amorphous Ga-Zn oxide (Ga:Zn = 1:2), Zn atom (bonded to 4 O; 3.95 Å from the defect) at an O vacancy holding one H (charge -1; as H on metal; the missing O was bonded to 1 Ga and 3 Zn; nearest metals Zn at 1.5 Å, Zn at 1.6 Å, Zn at 1.8 Å, Zn at 2.0 Å and Zn at 3.3 Å) / r2SCAN (remark: such values missed their lab check; a learned potential made the glass; metals trap two of the electrons, and in HSE06 such forms are almost never as stable as charge +1) / C_Q (e²qQ/h) of ⁶⁷Zn 23.1 MHz / electric field gradient asymmetry parameter 0.48
ferroelectric LiNbO3 (R3c), Sn on Li's site / r2SCAN with HSE06 band edges (remark: a further charge may be stable) / highest stable charge state 3 e / lowest thermodynamically stable charge state 1 e
transition state in the aqueous cleavage of the Si-C bond of Si(CH3)2(OH)-CH3 (a cluster model of a low-k organosilicate) by HF2⁻, 3 further explicit waters, etchant at 1 mol/L, direct path with no adduct; at this point: Si-F forms, Si-C breaks and H transfer / B3LYP-D4/C-PCM / Si(central)–C(leaving) bond length 2.233 Å / imaginary frequency magnitude 903 1/cm / d(Si–F) of the forming bond 1.808 Å / angle of the bond being formed to the leaving-group bond 173 deg
single Mn atom on free-standing graphene with a six-atom vacancy (one ring removed) whose 6 edge atoms are each terminated by one F, saddle-point geometry for through-sheet diffusion / r2SCAN+rVV10 (remark: the top is a crossing of two electronic states) / magnitude of z relative to the sheet midplane 0.98 Å / Bader effective charge of Mn, positive for electron loss 1.33 e / minimum Mn–F separation 2.06 Å / E_def(sheet) 0.92 eV
cyclo[CCCCCH(O)CH] adsorbed on Mo(110) / optB88-vdW//rev-vdW-DF2 (remark: the same calculation in rev-vdW-DF2 missed its lab check) / ΔEf (vs. H2O(g), CH4(g), H2(g)) 6.43 eV
S on Mo's site in free-standing monolayer MoS2 (2H) under 2% biaxial compression / r2SCAN+rVV10 + spin-orbit coupling (remark: such values missed their lab check) / (−1/−2) charge transition level above the VBM 2.40 eV / (−1/−2) charge transition level below the CBM -0.48 eV / ε(-1/-2) − E_vac -3.63 eV
gallium(III) nitride (GaN), vacancy on the gallium sublattice adjacent to a vacancy on the nitrogen sublattice, defect charge +2, total spin 1, approximate point group Cs / PBEsol on HSE06 geometries / integrated spin density summed over all Ga sites 0.01 electrons / integrated spin density summed over all N sites 1.99 electrons
isolated neutral Nb–Hf atom pair, unrestricted formalism, lowest electronic state obtained / scalar-relativistic r2SCAN / ⟨S²⟩ at 0.35 Å 8.75 / ⟨S²⟩ at 0.4 Å 0.76 / ⟨S²⟩ at 0.45 Å 0.75 / ⟨S²⟩ at 0.5 Å 0.76 / ⟨S²⟩ at 0.6 Å 0.76 / ⟨S²⟩ at 0.7 Å 0.75
elementary step *SiCl3OC(CH3)(CHC(CH3)(O)) → *acac + *SiCl3 over IrSi(011) (Si-terminated, cell with b < a < c), acac: acetylacetonate / harmonic transition-state theory on RPBE//rev-vdW-DF2 (remark: a lower, chelated state may have been missed) / decadic logarithm of the forward rate coefficient in s⁻¹ at 200 °C -6.9 / decadic logarithm of the forward rate coefficient in s⁻¹ at 300 °C -3.3 / decadic logarithm of the forward rate coefficient in s⁻¹ at 400 °C -0.7
amorphous oxide of In and Zn in the atomic ratio 5:1, O atom (bonded to 3 In; 2.26 Å from the defect) at interstitial H (charge -1; as a hydroxyl; nearest metals In at 2.4 Å, In at 2.7 Å, In at 2.7 Å, In at 2.7 Å and In at 2.8 Å) / HSE06 on r2SCAN geometries (remark: such values missed their lab check; a learned potential made the glass; it may ionize in a larger cell; metals trap two of the electrons, and in HSE06 such forms are almost never as stable as charge +1; the sign means little, as η is near 1) / ¹⁷O C_Q 2.92 MHz
monoclinic zirconium dioxide, arsenic substitutional on oxygen, charge +2, spin 1/2, on the O site with 3 Zr at a mean 2.09 Å, about C1 symmetry, nucleus: As with 1 O at 1.90 Å and 3 Zr at 2.58 to 2.86 Å, part of the defect and with the most spin / PBEsol on HSE06 geometries (remark: this charge is never the stable one; the isotropic part lacks core polarization; in a test radical the isotropic part was over 25% off the all-electron value) / Fermi contact hyperfine constant of ⁷⁵As 180 MHz / axial hyperfine interaction parameter b for ⁷⁵As (where A∥ = a + 2b) 186 MHz
one Ag atom on a free-standing trigonal-prismatic (1H) TaS2 monolayer lacking one S atom in the upper face and the S atom directly beneath it / rev-vdW-DF2 (remark: not checked against measurements; assumes that the spin changes freely) / ΔE‡ for passage through the sheet, relative to the landing site 1.68 eV